Calculated properties

Crystal & Symmetry & System & Theory & Remark & Result \\
\hline
hydroxylated m-ZrO$_2$(-111) with 4.5 bridging OH per nm² & - & reaction O-H* + Ta(NMe2)5 → O-Ta(NMe2)4* + HNMe2 (first ligand exchange), lateral cell size 1.33 nm² & HSE06-D3(BJ)//r2SCAN+rVV10 & not checked against measurements; includes a rearrangement of the surface & E(pre-reaction complex) − E(surface) − E(gas-phase reactant) -1.78 eV \\
4H-SiC & P63mc & Cl on C's site, 4H polytype, hexagonal (h) C site, charge -1, no free-carrier scattering, 1e20 defects/cm³, averaged over directions & r2SCAN + T-matrix and Boltzmann transport & this method missed its lab check on dopants that give free carriers; the defect's scattering is probably a little low & lattice thermal conductivity (T = 300 K, boundary mean free path Λ$_b$ = 20 nm) 22.6 W/m·K; lattice thermal conductivity (T = 300 K, boundary mean free path Λ$_b$ = 100 nm) 46.0 W/m·K; lattice thermal conductivity (T = 300 K, boundary mean free path Λ$_b$ = 1000 nm) 93.5 W/m·K \\
hydroxylated (101) surface of α-cristobalite SiO$_2$, 4.9 OH nm⁻², all single silanols & - & reaction O-ZnCl* + Sb(SiMe3)3 → O-Zn(Sb(SiMe3)2)* + SiMe3Cl (ligand swap with a co-reactant; following O-H* + ZnCl2 → O-ZnCl* + HCl; the grafted Zn is bonded to one O and one OH of the surface), lateral cell area of 1.63 nm² & r2SCAN+rVV10 & - & QTAIM (Bader) charge of the reacting Zn atom at the transition state 0.94 e; QTAIM (Bader) charge of the reacting Cl atom at the transition state -0.72 e; QTAIM (Bader) charge of the reacting Sb atom at the transition state -0.48 e; QTAIM (Bader) charge of the reacting Si atom at the transition state 2.65 e \\
Nb atom inserted into amorphous Ru$_{37}$Ta$_{37}$N$_{26}$ & - & inserted into the largest voids, then relaxed, average over sites & RPBE on r2SCAN geometries & the same calculation in r2SCAN missed its lab check; a learned potential made the glass; single hops understate the barrier to diffusion & E$_m$ of the easiest single hop 1.65 eV; saddle-point solution energy of the lowest-barrier hop vs. bulk Nb 1.75 eV \\
bare Rh(111) & - & Cl atom (in Cl3MoO; bonded to Mo, and to 2 Rh of the surface) of the adsorbed product of the step MoOCl4 → MoOCl3* + Cl*, coverage 1.01 per nm² & RPBE ΔSCF on r2SCAN+rVV10 geometries & its lab check passed, but had no case like this; the product may have lower forms & binding energy of the Cl 2p3/2 photoemission line (zero at the Fermi level, calibrated using one measured line) 198.62 eV \\
GaAs(110), with one OH on each top Ga and one H on each top As & - & band of the Si-O stretch of O bonded to Ga and Si (mixed with the Ga-O stretch of O bonded to Ga and Si; one mode per cell) at the reacting site after the step O-H* + SiMe3(NMe2) → O-SiMe3* + HNMe2, 1.4 nm² cell & rev-vdW-DF2 & the product may have lower forms & harmonic vibrational wavenumber ν̃ 910 cm⁻¹ \\
amorphous In-Ga-Zn-O (In:Ga:Zn = 5:1:6) & - & O atom (bonded to 1 In, 1 Ga and 2 Zn; 3.38 Å from the defect) at interstitial H (charge -1; as a hydroxyl; nearest metals Zn at 2.3 Å, Zn at 2.4 Å, Zn at 2.5 Å, In at 2.9 Å and Zn at 2.9 Å) & HSE06 on r2SCAN geometries & such values missed their lab check; a learned potential made the glass; it may ionize in a larger cell; metals trap two of the electrons, and in HSE06 such forms are almost never as stable as charge +1; includes a lasting rearrangement of the glass & ¹⁷O QCC (C_Q) -4.47 MHz \\
thermal ALD of NiSi on Ni/Si-terminated NiSi(010) (axes b < a < c) from Ni(EtCp)2, then SiH4, then H2 & - & doses: 10 Pa for 2 s then 100 Pa for 10 s then 100 Pa for 10 s, with 5 s purges & a mean-field microkinetic model on rev-vdW-DF2 (worse than guessing on published processes) & this model missed its lab check; growth from the precursor alone may be false; the model has no sink for the precursor's carbon, so any that stays limits growth; no growth of NiSi; that may be false, as this functional puts deposition too far uphill & net growth per cycle (GPC) of Ni at 100 °C 0.013 atoms/nm²; net growth per cycle (GPC) of Si at 100 °C 0.025 atoms/nm² \\
amorphous In-Ga-Zn oxide (In:Ga:Zn = 2:1:2) & - & O atom (bonded to 1 In, 1 Ga and 1 Zn at 1.83 to 2.10 Å), defect-free, quenched sample 7 & r2SCAN with semicore states & such values missed their lab check; a learned potential made the glass & ¹⁷O QCC (C_Q) 5.44 MHz \\
the reaction HCOOH* → CHOH* + O* on Ru(0001) precovered with 1.9 (Cp) per nm² & - & 1.59 nm² cell & r2SCAN+rVV10//rev-vdW-DF2 & the same calculation in rev-vdW-DF2 missed its lab check on clean surfaces' barriers & reaction barrier measured from the adsorbed reactant 0.69 eV \\
GaN (gallium nitride) & - & W atom occupying a Ga lattice site (W$_{Ga}$), charge +2, spin 1/2, about Cs symmetry, nucleus: Ga with 4 N at 1.92 to 2.03 Å, 3.27 Å from the atom with the most spin, mean of 2 alike & DD-PBE0 on HSE06 geometries & the isotropic part lacks core polarization & ⁶⁹Ga isotropic hyperfine coupling 41.9 MHz; Ga-69 dipolar hyperfine constant A$_{dip}$ (A∥ = A$_{iso}$ + 2A_dip) 2.34 MHz \\
near-interface arsenic vacancy at the Al$_2$O$_3$/In$_{0.5}$Ga$_{0.5}$As(001) interface with cation termination & - & depth 7.9 Å into In$_{0.5}$Ga$_{0.5}$As from interface 1 (top cation-terminated In$_{0.5}$Ga$_{0.5}$As(001)/Al$_2$O$_3$ interface), bonded to 2 Ga and 2 In & HSE06 hybrid DFT & one site in one model & M$_{tot}$ (spin) for charge state 0 1 μB; minimum In–In distance across the vacancy (q = 0) 3.02 Å; Hirshfeld spin population of the most spin-polarized atom, Ga, charge state 0 0.34 μB \\
AlH$_2$I* → AlH$_2$* + I* step on the (101) face of Al/Cu-terminated θ-CuAl$_2$ & - & - & RPBE//rev-vdW-DF2 & the saddle has no imaginary mode on a rigid slab & reaction barrier measured from the adsorbed reactant 0.23 eV; transition-state energy referenced to the vapour-phase reactant -0.86 eV \\
CH$_3$-precovered (6.5 nm⁻²), Si-terminated NbSi$_2$(10-12) with adsorbed NbBr$_5$ & - & lateral cell area: 1.53 nm² & rev-vdW-DF2 & the surface itself rearranges; includes a transfer of charge that depends on the cell, and is probably overstated; it may split as it lands; may include a further rebuilding of the surface & net adsorbate charge (Bader partitioning of the electron density) -0.50 e; change in work function due to adsorption 1.16 eV; wavenumber of the stiffest harmonic adsorbate mode 305 cm⁻¹ \\
IrCl(CO)$_3$/N$_2$O thermal ALD process for Ir on Ir(111) & - & doses: 10 Pa for 2 s then 100 Pa for 10 s, with 5 s purges & a mean-field microkinetic model on rev-vdW-DF2 (worse than guessing on published processes) & this model missed its lab check; the model has no sink for the precursor's carbon, so any that stays limits growth; no sign that the precursor is stable; rests on which adsorbates are assumed to crowd each other; by-products leave only because the model's crowding weakens their binding; near this end, growth may be false, as it's under a layer whose volatility is assumed & atomic layer deposition window, upper temperature (scanned 50–400 °C) 200 °C \\
amorphous InGaZnO4 & - & interstitial H (charge 0; as H on metal; nearest metals Zn at 1.7 Å, In at 2.1 Å, In at 2.7 Å, In at 3.1 Å and Ga at 3.3 Å) & HSE06 hybrid DFT & not checked against measurements; a learned potential made the glass; the structure isn't a minimum in HSE06 & ½[ε(q+1/q) − ε(q/q−1)], positive if this form is never stable, counting only the hydride at -1 2.41 eV \\
bare (100) face of Si with tilted dimers in p(2×2) periodicity & - & one impact of a neutral 50 eV Ne atom, launched straight down at a 0 K slab, toward a spot 0.1 Å from the highest Si atom, on a line 0.10 Å from a top Si and 1.82 Å from another Si 1.4 Å below the top & r2SCAN molecular dynamics & not checked against measurements; the pseudopotentials make the closest collision's repulsion too low; the slab is thin for this impact; one trajectory, not a mean & kinetic energy of the scattered Ne 2.17 eV; E$_f$/E$_i$ of the scattered Ne 4.3 %; θ$_{out}$ of reflected Ne w.r.t. the surface normal 37 deg; scattering angle of reflected Ne relative to the incident direction 143 deg \\
gaseous SiEt3 & - & name: triethylsilicon & binary-encounter-Bethe (BEB) theory on G0W0 levels//ωB97X-D3(BJ) & not checked against measurements & electron-impact total ionization cross section (TICS) at 50 eV 21.6 Å²; electron-impact total ionization cross section (TICS) at 70 eV 22.4 Å²; electron-impact total ionization cross section (TICS) at 100 eV 21.4 Å²; electron-impact total ionization cross section (TICS) at 200 eV 16.5 Å²; electron-impact total ionization cross section (TICS) at 500 eV 9.44 Å²; electron-impact total ionization cross section (TICS) at 1000 eV 5.67 Å² \\
a 3-atom Mg cluster on monolayer MoTe2 & - & lowest heaped or upright form & r2SCAN+rVV10 & the program warned about an electronic state & minimum intra-cluster Mg-Mg bond length 2.98 Å; d$_{min}$ to surface Te 2.97 Å; total Hirshfeld spin moment of the cluster 0.7 μB; adhesion energy relative to the free cluster frozen in its supported geometry (positive = bound) 0.95 eV \\
aqueous [Cd(C10H12N2O8)(H2O)]²⁻ & - & distorted pentagonal bipyramidal, singlet, ligand bound by 2 amine N and 4 carboxyl O; ligand, in any protonation state: ethylenediaminetetraacetate & B3LYP-D4/C-PCM with no outer waters & - & highest harmonic vibrational frequency 3824 cm⁻¹ \\
ZrN & Fm-3m & in hydrostatic tension & r2SCAN meta-GGA & past the first instability in r2SCAN & Zr-N bond length (most elongated bond) at an average linear strain of 20% 2.752 Å \\
amorphous In-Ga-Zn oxide (In:Ga:Zn = 2:3:1) & - & 11 O atoms (those within 4 Å of the defect) at an O vacancy (charge 0; the missing O was bonded to 2 In and 1 Ga; nearest metals Ga at 1.5 Å, In at 2.4 Å, In at 2.5 Å, Zn at 2.9 Å and Ga at 2.9 Å) & r2SCAN meta-GGA & not checked against measurements; a learned potential made the glass & average initial-state O 1s BE shift vs. the same atoms in the defect-free cell -0.01 eV \\
SiO$_2$/Si$_{0.5}$Ge$_{0.5}$(001) stack with the Si$_{0.5}$Ge$_{0.5}$ coherently strained to silicon & - & interstitial H (charge -1; 3.3 Å into the Si0.5Ge0.5 from the interface; nearest its centre are H at 0.0 Å, Si at 1.7 Å and Si at 2.3 Å) in a stack & PBEsol on HSE06 geometries & atoms' shifts narrowly missed their lab check; one small model of the interface; the alloy is an ordered stand-in & initial-state Si 2p binding energy shift due to the defect, for a single atom 1.7 Å from the defect centre -0.78 eV; initial-state Si 2p binding energy shift due to the defect, for a single atom 2.3 Å from the defect centre -0.38 eV; initial-state Si 2p binding energy shift due to the defect, for a single atom 2.5 Å from the defect centre -0.57 eV; initial-state Ge 2p binding energy shift due to the defect, for a single atom 2.6 Å from the defect centre -0.38 eV; initial-state Si 2p binding energy shift due to the defect, for a single atom 2.6 Å from the defect centre -0.35 eV; initial-state Ge 2p binding energy shift due to the defect, for a single atom 2.7 Å from the defect centre -0.47 eV \\
cubic yttrium oxide & Ia-3 & Hf atom occupying an Y lattice site adjacent to a Ca atom occupying an Y lattice site (Hf$_{Y}$–Ca$_{Y}$), ground-state configuration in each charge state & r2SCAN meta-GGA & not checked against measurements & relaxation volume for q = -1, E$_F$ at the VBM -3.1 Å^3; relaxation volume in charge state -1 with the Fermi level at the conduction band minimum -7.4 Å^3 \\
initial complex of TaH$_2$Cl$_3$ with AlH$_3$ on the gas-phase ligand-exchange pathway to TaH$_3$Cl$_2$ + AlH$_2$Cl & - & spin multiplicity 1 & ωB97M-V//ωB97X-D3(BJ) & not checked against measurements & 298 K enthalpy referenced to the isolated reactants -137.0 kJ/mol \\
amorphous InZnO_x (In/Zn = 2/1) & - & O atom (neighbours In at 2.10 Å (which has 4 O), In at 2.11 Å (5 O), In at 2.17 Å (5 O); 1.89 Å from the defect) at an O vacancy (charge +2; the missing O was bonded to 2 In and 1 Zn; nearest metals In at 2.4 Å, Zn at 2.6 Å, In at 2.8 Å, In at 3.0 Å and In at 3.1 Å), broadened by 1 eV, energy scale aligned to the experimental peak of ZnO & r2SCAN with a full core hole & such values missed their lab check; a learned potential made the glass & O K-edge absorption onset at a cross section of 0.25 Mb 531.44 eV; O K-edge XAS centroid (528–548 eV) 538.30 eV; O K-edge XAS peak position (1st of 3 peaks) 533.2 eV; position of the 2nd of 3 oxygen K-edge absorption peaks 537.2 eV; O K-edge absorption peak energy (3rd of 3 peaks) 546.2 eV \\
bilayer of GaSe-type Ga2SeTe (Te-Ga-Ga-Se from the bottom) on ZrSe2 in AbC BccB stacking & - & registry given bottom first, anions in caps, strained to a shared lattice constant a & optB86b-vdW & not checked against measurements; rough, as the gap is nearly or fully closed; a negative gap means that bands overlap & calculated band gap E$_g$ -0.01 eV \\
oxidation of GeH$_2$(OH)-SiH$_3$ (cluster model of SiGe) at the Ge-Si bond by CH₃CO₃H in the presence of HF in water & - & 3 extra explicit H2O, preassociated etchant at 1 mol/L, multistep oxidation & r2SCAN-D4/SMD//B3LYP-D4 & this method missed its lab check; the change with temperature is unreliable; ωB97M-V's barriers for Ge and SiGe are far above those from measured etch rates & log10 k (Eyring, per bond, k in s⁻¹, 80 °C, 1 M preassociated etchant) -0.9 \\
the reaction Co(iPr-dad)2(g) + 8 SiH2I2(g) → CoSi2(s) + 2 CH3CCH(g) + 3 C2H4(g) + 6 SiI2(g) + 4 HCN(g) + 10 H2(g) + 4 HI(g) & - & iPr-dad: 1,4-diisopropyl-1,4-diazabutadiene & r2SCAN+rVV10//rev-vdW-DF2 & this method missed its lab check, putting depositions too far uphill & electronic reaction energy ΔE$_r$ 25.66 eV; Δ$_r$G at 200 °C, p$_i$ = 1 bar for every gas 9.58 eV; Δ$_r$G at 300 °C, p$_i$ = 1 bar for every gas 6.69 eV; Δ$_r$G at 400 °C, p$_i$ = 1 bar for every gas 3.79 eV \\
rutile germanium dioxide & P4$_2$/mnm & vacant O site adjacent to an Al atom occupying a Ge lattice site (Vac$_{O}$–Al$_{Ge}$), charge 0, spin 1/2, about C2v symmetry, nucleus: Ge with 6 O at 1.86 to 1.93 Å, 3.41 Å from the atom with the most spin & HSE06 hybrid DFT & this charge is never the stable one & e²qQ/h of ⁷³Ge 13.8 MHz; quadrupolar asymmetry parameter η$_Q$ 0.04; Voronoi spin population of the atom 0.020 electrons; s-orbital spin population in the atom's PAW sphere 0.011 electrons; net p-electron spin within the atom's projector augmented-wave sphere 0.011 electrons; d-orbital spin population in the atom's PAW sphere 0.003 electrons \\
amorphous Ga-Zn oxide (Ga:Zn = 1:2) & - & Ga atom (bonded to 4 O at 1.83 to 1.87 Å), defect-free, quenched sample 3 & r2SCAN with semicore states & such values missed their lab check; a learned potential made the glass; the sign means little, as η is near 1 & ⁷¹Ga quadrupolar coupling constant C_Q -10.5 MHz \\
the gas-phase abstraction Ga(CH3)3 + O → Ga(CH2)(CH3)2 + OH & - & - & r2SCAN-D4//ωB97X-D3(BJ) & the same calculation in ωB97M-V missed its lab check on activation energies; the saddle lies below the separated products & TS enthalpy relative to isolated reactants (triplet surface, T = 298 K) -103.4 kJ/mol \\